Simulation summary

Compound, Symmetry, System, Theory, Remark, Result
ScAlN2, "P3m1, trigonal", -, SevenNet-0 (machine-learned potential), -, C44 55.59 GPa; Hill-averaged Poisson ratio 0.328; aggregate compressional wave velocity V_P 8.441 km/s; transverse acoustic velocity v_T in polycrystalline form 4.272 km/s; elastic-constant Debye temperature T_D 613.9 K
PdMnS2, "Pmm2, orthorhombic", -, PET-OMat-S (machine-learned potential), not the ground state, mean atomic volume 19.3 Å3/atom
Re4SeTe7, "P3m1, trigonal", -, rev-vdW-DF2, -, "near-Fermi-level density of states (DOS, window half-width ≈ 0.4 eV) 0.799 states/eV per atom; near-E_F spin polarization 6.41 %; maximum site-projected spin moment 0.349 μ_B"
In3GaScN5, R3m, -, PET-OMat-S (machine-learned potential), -, ΔH_f -0.37 eV atom⁻¹
hexagonal cadmium sulfide, -, -, PBE+D3(BJ), -, lowest zone-center optical phonon frequency (negative if imaginary) 36.57 1/cm
high quartz (silica), -, -, LDA, -, relative energy E_rel (reference: C2221 structure) 2.39 meV per atom
Ca2ZnO2Cl2, "I4/mmm, tetragonal", at 15 gigapascals, PBEsol+D3, -, effective mass of electrons 0.61 m0
KGe3P3, "Pmc21, orthorhombic", (001) plane strained biaxially by -1.2%, LDA, -, energy difference ΔE with respect to the unstrained lattice 1.919 meV per atom; half-trace of the in-plane stress tensor (compression negative) -1.014 GPa